Calculated properties

compound & symmetry & system & theory & remark & result \\
\hline
tetragonal LaRuIrP$_2$ & P4/nmm, No. 129 & neutral H interstitial, 30-atom cell, μ$_i$ = μ$_i$(pure element) & r²SCAN & - & energy of formation 0.6 eV \\
monoclinic Sr$_2$CuF$_8$ & C2/m, No. 12 & - & GGA-PBEsol & - & strong optical absorption onset E$_{onset}$ at 10 μm⁻¹ 1.443 eV; reflectivity at 589 nm 13.65 %; refractive index at a wavelength of 589 nm 1.481; imaginary part of the refractive index at 589 nm 0.840; refractive index at a wavelength of 193 nm 1.372; imaginary part of the refractive index at 193 nm 0.000 \\
cubic CoNiZnGe & F-43m, No. 216 & (110) surface plane, 6.0-Å-thick slab & PBEsol+DMFT & - & largest lasting magnetic moment of any d shell in the paramagnetic regime 0.364 μ_B; maximum instantaneous local moment of a d shell 1.440 μ_B; quasiparticle mass renormalization 1.545 \\
YUO4 & I41/amd & W substituting for U, 1 in 4 & HSE & doubtful: the cell's symmetry or starting geometry may have kept it from a lower structure & energy of substitution 7.1 eV \\